Formula & System & Theory & Remark & Result \\
\hline
gaseous SiCpMe2 & name: (cyclopentadienyl)dimethylsilicon & ωB97M-V//ωB97X-D3(BJ) & not checked against measurements & vertical ionization potential 6.98 eV; IE_ad 5.35 eV; electron affinity (vertical) 0.61 eV; adiabatic electron affinity EA_ad 1.33 eV; E(neutral) − E(anion) at the anion's equilibrium geometry 1.95 eV \\
gaseous GeOI & name: iodooxogermanium & ωB97M-V//ωB97X-D3(BJ) & not checked against measurements; spin-contaminated & vertical ionization potential 9.65 eV \\
gaseous MoCl(CO) & name: carbonylchloromolybdenum & PBE0-D3(BJ)//ωB97X-D3(BJ) & not checked against measurements & vertical ionization potential 8.52 eV; IE_ad 8.08 eV; adiabatic electron affinity EA_ad 1.44 eV; E(neutral) − E(anion) at the anion's equilibrium geometry 1.76 eV \\
gaseous Nb(O)Me3 & name: trimethyloxoniobium & r²SCAN-D4//ωB97X-D3(BJ) & not checked against measurements & vertical ionization potential 9.63 eV; IE_ad 9.05 eV; electron affinity (vertical) 0.07 eV; adiabatic electron affinity EA_ad 0.50 eV; E(neutral) − E(anion) at the anion's equilibrium geometry 0.96 eV \\
gaseous PdI2 & name: palladium diiodide & B2GP-PLYP-D3(BJ)//ωB97X-D3(BJ) & not checked against measurements & vertical ionization potential 8.84 eV; adiabatic IE with rearrangement upon ionization 8.84 eV; adiabatic electron affinity EA_ad 3.59 eV \\
gaseous HfCl4(SMe2) & name: tetrachloro(dimethyl sulfide)hafnium & r²SCAN-D4//ωB97X-D3(BJ) & not checked against measurements & vertical ionization potential 9.52 eV; IE_ad 8.76 eV; electron affinity (vertical) 0.42 eV; adiabatic electron affinity EA_ad 0.81 eV; E(neutral) − E(anion) at the anion's equilibrium geometry 1.55 eV \\
gaseous ZnMe(NHtBu) & name: (tert-butylamido)(methyl)zinc & B2GP-PLYP-D3(BJ)//ωB97X-D3(BJ) & not checked against measurements & vertical ionization potential 7.85 eV; IE_ad 7.64 eV \\
gaseous SeMe(SMe) & name: (methanethiolato)(methyl)selenium & PBE0-D3(BJ)//ωB97X-D3(BJ) & not checked against measurements & vertical ionization potential 8.51 eV; IE_ad 7.74 eV; adiabatic electron affinity EA_ad 0.39 eV; E(neutral) − E(anion) at the anion's equilibrium geometry 1.74 eV \\